Calculated properties

trigonal HfSnS<sub>4</sub> [P-3m1], aluminum at the hafnium position, sublattice concentration 1/4; r²SCAN+rVV10; lattice parameter along the a axis: 3.630 Å; length of lattice vector c: 11.56 Å; average distance from the impurity site to the 6 nearest atoms: 2.452 Å; per-atom volume change ΔV/V<sub>0</sub>: -2.875 %
(100)-oriented orthorhombic MgZnO<sub>2</sub> surface [Pmn2<sub>1</sub>], 8.2 Å thick film; DFT-PBE; E<sub>vac</sub> − E<sub>VBM</sub>: 5.77 eV
4H-tin disulfide [P6<sub>3</sub>mc], isolated sheet, N = 2 layers; revPBE+D3(BJ) (remark: doubtful); E<sub>vac</sub> − E<sub>VBM</sub>: 6.77 eV [lab value: SnS2 (P-3m1): ionisation energy = 6.44 eV (single crystal, 300 K, slight surface contamination, possible band bending, XPS)]
hexagonal LiIr [P-6m2], platinum at the iridium position, sublattice concentration 1/18; DFT-PBEsol; N(E) within ~0.4 eV of E<sub>F</sub>: 0.586 states/eV per atom